Calculated properties

* HfMgB4 [P6/mmm], (1+1) SL: MACE-MPA-0 (machine-learned potential) shear modulus (VRH average) 121.0 GPa, aggregate Young's modulus Y (VRH) 288.3 GPa, C11 442.1 GPa, C12 48.48 GPa, C13 48.50 GPa, C33 263.2 GPa
* CuGaZn [P4/nmm]: PET-MAD-S 1.6 (machine-learned potential) shear modulus (VRH average) 12.42 GPa, aggregate Young's modulus Y (VRH) 35.49 GPa, C11 102.3 GPa, C12 70.68 GPa, C13 76.59 GPa, C33 98.60 GPa
* AgInSTe [Cc]: MACE-MPA-0 (machine-learned potential) shear modulus (VRH average) 12.86 GPa, aggregate Young's modulus Y (VRH) 34.87 GPa, ν (Hill average) 0.355, polycrystalline P-wave velocity 3.287 km/s, aggregate shear-wave velocity VS 1.557 km/s, Debye temperature from elastic constants 168.0 K
* Ba3SiO5 [P-43m]: DFT-PBEsol shear modulus (VRH average) 30.66 GPa, aggregate Young's modulus Y (VRH) 81.78 GPa, C11 113.7 GPa, C12 66.14 GPa, C44 36.33 GPa, ν (Hill average) 0.334
* In2Al2SbAs3 [P-4m2]: PET-OMat-S (machine-learned potential) shear modulus (VRH average) 26.32 GPa, aggregate Young's modulus Y (VRH) 67.70 GPa, C11 92.32 GPa, C12 24.91 GPa, C13 41.39 GPa, C33 75.18 GPa
* ZrSeTe [F-43m]: DFT-PBEsol shear modulus (VRH average) 17.75 GPa, aggregate Young's modulus Y (VRH) 45.45 GPa, C11 53.77 GPa, C12 24.82 GPa, C44 20.35 GPa, ν (Hill average) 0.280
* Hg2Zn5S4Se3 [R3m]: Stillinger-Weber (force field) shear modulus (VRH average) 27.91 GPa, aggregate Young's modulus Y (VRH) 74.48 GPa, C11 110.0 GPa, C12 55.97 GPa, C13 54.52 GPa, C33 125.8 GPa
* Fr5CuO2Se [P4/mmm]: DFT-PBEsol shear modulus (VRH average) 6.90 GPa, aggregate Young's modulus Y (VRH) 18.66 GPa, C11 35.91 GPa, C12 9.23 GPa, C13 15.24 GPa
* ordered Hf0.5Ti0.5W3 [Cmmm]: MACE-MPA-0 (machine-learned potential) shear modulus (VRH average) 97.44 GPa, aggregate Young's modulus Y (VRH) 260.5 GPa, ν (Hill average) 0.337, polycrystalline P-wave velocity 4.883 km/s, aggregate shear-wave velocity VS 2.423 km/s, Debye temperature from elastic constants 317.2 K
* IrAlF6 [R-3]: PET-OMat-S (machine-learned potential) shear modulus (VRH average) 37.82 GPa, aggregate Young's modulus Y (VRH) 86.72 GPa, C11 83.97 GPa, C12 -9.51 GPa, C13 37.69 GPa, C33 101.0 GPa
* ordered InSe0.5S0.5 [P2/m]: DFT (LDA) (remark: doubtful: it relaxed to a cell whose proportions differ from the given one's by over 8%) shear modulus (VRH average) 21.90 GPa, aggregate Young's modulus Y (VRH) 55.38 GPa, ν (Hill average) 0.264, polycrystalline P-wave velocity 3.360 km/s, aggregate shear-wave velocity VS 1.902 km/s
* Sn6STe5 [C2/m]: MACE-MPA-0 (machine-learned potential) shear modulus (VRH average) 19.92 GPa, aggregate Young's modulus Y (VRH) 51.14 GPa, ν (Hill average) 0.284, polycrystalline P-wave velocity 3.291 km/s, aggregate shear-wave velocity VS 1.808 km/s, Debye temperature from elastic constants 190.2 K
* Sc6Ga2O [Fm-3m]: DFT-PBEsol shear modulus (VRH average) 48.48 GPa, aggregate Young's modulus Y (VRH) 122.7 GPa, C11 138.7 GPa, C12 61.35 GPa, C44 56.41 GPa, ν (Hill average) 0.265
* Ir2CoGa [P4/mmm]: hybrid DFT (HSE06) (remark: not the ground state; doubtful) shear modulus (VRH average) 79.98 GPa, aggregate Young's modulus Y (VRH) 217.0 GPa, C11 336.0 GPa, C12 230.1 GPa, C13 191.4 GPa, C33 369.9 GPa
* MgGd3O [Pm-3m]: MACE-MPA-0 (machine-learned potential) (remark: not the ground state) shear modulus (VRH average) 35.47 GPa, aggregate Young's modulus Y (VRH) 91.13 GPa, C11 108.3 GPa, C12 51.57 GPa, C44 41.18 GPa, ν (Hill average) 0.284
* CdZn5S4Te2 [P3m1]: DFT-PBEsol shear modulus (VRH average) 25.82 GPa, aggregate Young's modulus Y (VRH) 68.06 GPa, C11 97.09 GPa, C12 45.63 GPa, C13 38.88 GPa, C33 121.1 GPa